Calculated properties

1. Lu3Si5/gallium nitride (0001): r²SCAN with HSE06 band edges (remark: this method failed its lab check) barrier height ΦBn 0.32 eV, barrier height ΦBp 2.83 eV
2. Ir(001) on LaAlO3(11−20) (rhombohedral perovskite structure): r²SCAN+rVV10 with HSE06 band edges barrier height ΦBn 2.01 eV